DFT results

[PBEsol] AlIn3C2O2 (No. 156): ρ = 5.821 g/cm3, average nearest-neighbor distance = 2.089 Å, cell length a = 3.573 Å, cell length c = 11.03 Å, avg. distance from In to its 4 NNs = 2.180 Å, avg. distance from Al to its 4 NNs = 2.073 Å
[LDA] ordered BaSn0.5Ge2.5 (No. 38): ρ = 6.253 g/cm3, average nearest-neighbor distance = 2.782 Å, cell length a = 5.115 Å, length of lattice vector b = 6.802 Å, cell length c = 11.55 Å, avg. distance from Sn to its 10 NNs = 3.125 Å
[PBEsol] Y4BiSbS3 (No. 187): ρ = 5.375 g/cm3, average nearest-neighbor distance = 2.791 Å, cell length a = 8.371 Å, cell length c = 7.967 Å, avg. distance from Sb to its 6 NNs = 3.132 Å, avg. distance from Bi to its 6 NNs = 3.132 Å
[PBEsol] RhCoNi3 (Imm2): ρ = 10.07 g/cm3, average nearest-neighbor distance = 2.429 Å, cell length a = 2.524 Å, length of lattice vector b = 3.525 Å, cell length c = 12.53 Å, avg. distance from Co to its 12 NNs = 2.485 Å
[PBEsol] MoWIr2O8 (No. 2): ρ = 9.941 g/cm3, average nearest-neighbor distance = 1.962 Å, cell length a = 4.630 Å, length of lattice vector b = 5.563 Å, cell length c = 5.578 Å, avg. distance from W to its 6 NNs = 1.956 Å
[PBEsol] Re3MoO12 (No. 123): ρ = 6.651 g/cm3, average nearest-neighbor distance = 1.866 Å, cell length a = 5.307 Å, cell length c = 7.504 Å, avg. distance from Re to its 5 NNs = 1.868 Å
[PBEsol] Sr3Ca3Au2ZnHg (No. 38): ρ = 5.779 g/cm3, average nearest-neighbor distance = 3.141 Å, cell length a = 4.345 Å, length of lattice vector b = 11.75 Å, cell length c = 11.74 Å, avg. distance from Hg to its 9 NNs = 3.280 Å
[PBEsol] MnCoB2 (Pmc21): ρ = 7.199 g/cm3, average nearest-neighbor distance = 1.955 Å, cell length a = 2.998 Å, length of lattice vector b = 3.952 Å, cell length c = 5.276 Å, avg. distance from Co to its 7 NNs = 2.119 Å
[PBE] luzonite AlGa3As4 (P-43m): ρ = 4.694 g/cm3, average nearest-neighbor distance = 2.484 Å, cell length a = 5.744 Å, avg. distance from Al to its 4 NNs = 2.480 Å, avg. distance from Ga to its 4 NNs = 2.490 Å
[PBEsol] Mo2WO9 (No. 164): ρ = 5.276 g/cm3, average nearest-neighbor distance = 1.895 Å, cell length a = 5.363 Å, cell length c = 6.566 Å, avg. distance from W to its 6 NNs = 1.900 Å, avg. distance from Mo to its 6 NNs = 1.894 Å
[r2SCAN] ZnInAlO4 (Imma): ρ = 5.816 g/cm3, average nearest-neighbor distance = 1.970 Å, cell length a = 5.903 Å, length of lattice vector b = 6.120 Å, cell length c = 8.571 Å, avg. distance from In to its 6 NNs = 2.137 Å
[r2SCAN] La7Sc (No. 187): ρ = 5.881 g/cm3, average nearest-neighbor distance = 3.650 Å, cell length a = 7.472 Å, cell length c = 5.941 Å, avg. distance from Sc to its 12 NNs = 3.692 Å, avg. distance from La to its 12 NNs = 3.705 Å
[PBE] Pd4As3PBr4 (No. 1): ρ = 5.917 g/cm3, average nearest-neighbor distance = 2.406 Å, cell length a = 5.907 Å, length of lattice vector b = 6.884 Å, cell length c = 6.909 Å, avg. distance from P to its 4 NNs = 2.345 Å
[PBE] hafnium germanate (HfGeO4) (No. 7): ρ = 8.149 g/cm3, average nearest-neighbor distance = 1.886 Å, cell length a = 4.881 Å, length of lattice vector b = 4.949 Å, cell length c = 5.350 Å, β angle of the conventional unit cell = 96.45 degrees
[PBE] Zn2InGa3O8 (No. 8): ρ = 5.940 g/cm3, average nearest-neighbor distance = 1.985 Å, cell length a = 17.52 Å, length of lattice vector b = 3.288 Å, cell length c = 5.692 Å, β angle of the conventional unit cell = 96.49 degrees
[PBEsol] PtFeCoNi5 (No. 71): ρ = 11.20 g/cm3, average nearest-neighbor distance = 2.502 Å, cell length a = 5.004 Å, length of lattice vector b = 5.011 Å, cell length c = 7.133 Å, avg. distance from Ni to its 12 NNs = 2.510 Å